DFT results

At the HSE06 level, ordered Na0.5Li0.5LuO2 (space group C2/c) shows a calculated E_gap of 5.72 eV.
According to PBE, Rb4HfS4 (space group P-421c) has a net magnetization of 0.00 μB per atom.
According to r2SCAN+U, AlCrWO6 (space group P42nm) has a largest site-resolved magnetic moment of 2.40 μB, a magnetization of 0.00 T and an energetic preference for ferromagnetism over the lowest-lying alternative ordering of -3 meV per magnetic atom.
At the r2SCAN+U level, Cs2KNiF6 (space group I4/mmm) shows an enthalpy of formation of -2.67 eV/atom.
According to r2SCAN+rVV10, rock-salt SnAs (space group Fm-3m) has a calculated E_gap of 0.00 eV.
According to r2SCANh, LiBeB3N4 (space group R3m) has a calculated E_g^dir of 5.07 eV and a crystal density of 2.19 g/cc.
At the r²SCAN level, Pd3Se2S4 (space group P21/c) (remark: the crystal is unstable) shows an exothermicity of the O2 uptake reaction of 3.06 eV per molecule.
According to r²SCAN, RbRu2O6 (space group Fd-3m) has a net magnetization of 0.00 μB per atom.
At the r2SCAN+U level, Ba2CeMoO6 (space group I4/m) shows a crystal density of 6.54 g/cc and an energy relative to competing phases of 8 meV/atom.
As measured, RbH2PO4 (I-42d) has a density of 2.805 g/cm³ (single crystal). At the r²SCAN level, ferroelectric RDP (space group Fdd2) shows a crystal density of 2.85 g/cc, an energy relative to competing phases of -22 meV/atom and an E_coh of 4.48 eV/atom.
According to r²SCAN, HoClF2 (space group P42/mnm) (remark: 4f moments left out) has a net magnetization of 0.00 μB per atom.
According to r2SCAN+U fit to orders, K2NiF4-type Rb2NiF4 has a magnon bandwidth W from a fit to the energies of magnetic configurations of 43 meV, a Weiss temperature θ from a fit to spin-configuration energies of -174 K, a spin-wave velocity (total-energy mapping) of 19.1 km s⁻¹ and a mean-field Néel temperature T_N from energy mapping of 169 K.